DFT results

a free-standing (101) film of 3 cation layers cut from rutile (P42/mnm) TiO2 (bare) was studied in r2SCAN+rVV10 (remark: not checked against measurements; these methods wrongly put other TiO2 phases below rutile), where its energy relative to bulk rutile (P42/mnm) equals 829.3 meV per cation.